Within MACE-MPA-0 (machine-learned potential), Sn2Mo3V3 (space group R32, No. 155) is found to have a bulk elastic modulus of 174 GPa.
ZrSn2S5Se (space group P3m1) was studied in PET-OMat-S+D3(BJ) (machine-learned potential), where its C44 equals 10.33 GPa and its VRH Poisson's ratio equals 0.257.
Within r2SCAN+D4, Zn4BeS4Se (space group R3m, No. 160) (remark: doubtful: it includes the strain energy of another functional's geometry) is found to have a formation energy of -1.0 eV per atom.
V4N3 (space group I4/mmm) was studied in PET-MAD-S 1.6 (machine-learned potential), where its mean atomic volume equals 9 A^3/atom.
Within HSE06, Sc2C (space group P-3m1) (+0.5% biaxial strain in the (0001) plane) is found to have an electronic density of states near the Fermi level (within about 0.2 eV) of 0.539 states/eV per atom, a Fermi-surface average of v_F of 2.732 10⁵ m/s, a strain energy per atom of 0.724 meV per atom and a mean in-plane stress (negative in compression) of 1.286 GPa.
Within PET-MAD-S 1.6 (machine-learned potential), SnPdSb2 (space group Cmmm, No. 65) is found to have a minimum optical phonon frequency ω_min at the Γ point (imaginary modes negative) of 33.40 cm⁻¹.
Rh2Ti (space group Cmmm, No. 65) was studied in PBEsol, where its mean atomic volume equals 14 A^3/atom.
Within HSE06, Mo5W2Ta (space group I4/mmm, No. 139) is found to have a C33 of 518.9 GPa, a C44 of 109.3 GPa, a VRH Poisson's ratio of 0.300, a polycrystalline longitudinal elastic wave velocity v_l of 5.848 km/s, a transverse sound velocity v_t of the polycrystalline aggregate of 3.124 km/s and a Debye temperature from elastic constants of 414.1 K.
Ir3Sn2Pb (space group R32) was studied in PET-OMat-S (machine-learned potential), where its mean atomic volume equals 20 A^3/atom.
Ge2Si (space group P-3m1, No. 164) ((0001) in-plane biaxial strain of +1.5%) was studied in MS2, where its calculated energy gap equals 0.7 eV.
CaSiO3 (space group Cmcm, No. 63) was studied in HSE06, where its calculated minimum vertical band gap equals 5.689 eV.
Within MACE-MPA-0 (machine-learned potential), VGaNaO4 (space group I-4, No. 82) is found to have a mean atomic volume of 16 A^3/atom.
Within GFN1-xTB (tight binding), ordered Sn0.375Si0.125Ge0.5 (space group Pmm2, No. 25) (under 3 GPa pressure) (remark: without LO-TO splitting) is found to have a highest-frequency Γ mode without LO–TO splitting of 375 cm⁻¹.
Within PBEsol, Hf6CNO (space group P312) (-3% uniaxial strain along [1-100]) is found to have a minimum optical phonon frequency ω_min at the Γ point (imaginary modes negative) of 89.78 cm⁻¹.
Within r2SCANh, ordered ZnTe0.5S0.5 (space group Pmc21, No. 26) is found to have a calculated energy gap of 2.2 eV. Experiment gives ZnTe0.5S0.5 (alloy) a band gap of 2.36 eV.
Within mBJ, half-Heusler IrTaGe ((110) in-plane biaxial strain of +2.4%) is found to have a calculated minimum vertical band gap of 1.480 eV.
Within PBEsol, BaZnSn (space group C2/m) is found to have a polycrystalline longitudinal elastic wave velocity v_l of 3.434 km/s, a transverse sound velocity v_t of the polycrystalline aggregate of 2.102 km/s and a Debye temperature from elastic constants of 228.4 K.
Within r²SCAN, CuLiV4C2 (space group P-6m2, No. 187) is found to have a 300 K lattice-scattering resistivity in the basal plane of 71.08 micro-ohm cm, a c-axis resistivity due to electron-phonon scattering at 300 K of 76.19 micro-ohm cm, a dimensionless electron–phonon coupling λ_el-ph of 0.782 and an electron mean free path λ (300 K) of 2.046 nm.
high-temperature Ru2Ge3 was studied in PET-MAD-S 1.6 (machine-learned potential) (remark: without LO-TO splitting), where its highest-frequency Γ mode without LO–TO splitting equals 315 cm⁻¹.
Ga2Se2S (space group Cm) was studied in LDA, where its enthalpy of mixing ΔH_mix from the Cm end members Ga2S3 and Ga2Se3 equals 7.550 meV per atom.
Within PBEsol, MgBe3SeTe3 (space group R3m, No. 160) (-2.4% strain along [0001], no Poisson relaxation) is found to have a strain energy per atom of 5.324 meV per atom and a uniaxial stress (+ tensile, − compressive) of -3.125 GPa.
Cd2Ge (space group Fm-3m) was studied in WC, where its minimum optical phonon frequency ω_min at the Γ point (imaginary modes negative) equals 109.9 cm⁻¹.
MnNi2 (space group C2/m) was studied in r²SCAN (remark: not the ground state), where its electronic density of states near the Fermi level (within about 0.2 eV) equals 0.503 states/eV per atom, its spin polarisation near the Fermi level equals -38.64 % and its maximum atom-resolved spin moment equals 3.664 μ_B.
Al2ZrSi (space group Cmcm, No. 63) was studied in rev-vdW-DF2, where its electronic density of states near the Fermi level (within about 0.2 eV) equals 0.284 states/eV per atom.
Within r²SCAN, ordered Si0.5Ge0.1Sn0.4 (space group I-4m2, No. 119) is found to have a mean atomic volume of 26 A^3/atom.
Within PBEsol+SOC, AlAgCo2 (space group Fmmm, No. 69) is found to have an electronic density of states near the Fermi level (within about 0.4 eV) of 1.349 states/eV per atom, a maximum atom-resolved spin moment of 1.179 μ_B and a maximum magnitude of the site-projected orbital moment of 0.100 μ_B.
Within r²SCAN, Ga2Sc4Ca4O13 (space group I-42m, No. 121) (remark: doubtful) is found to have a directionally averaged hole effective mass (harmonic mean) of 6.522 m_e.
ScGa2Al2N5 (space group R3m) was studied in HSE12 (remark: without LO-TO splitting), where its highest-frequency Γ mode without LO–TO splitting equals 828 cm⁻¹.
CdHg3ZnTe5 (space group Imm2) (at 2 GPa) was studied in PET-MAD-S 1.6 (machine-learned potential), where its minimum optical phonon frequency ω_min at the Γ point (imaginary modes negative) equals 17.99 cm⁻¹.
Within PBEsol, InZnCuTi (space group F-43m, No. 216) is found to have a formation energy of -0.1 eV per atom.
TiWTa2C2 (space group Pm, No. 6) was studied in HISS, where its calculated energy gap equals 0.0 eV.
ordered ZnSe0.8Te0.2 (space group I-4m2, No. 119) ((100) in-plane biaxial strain of -1%) was studied in HSEsol, where its mean atomic volume equals 23 A^3/atom.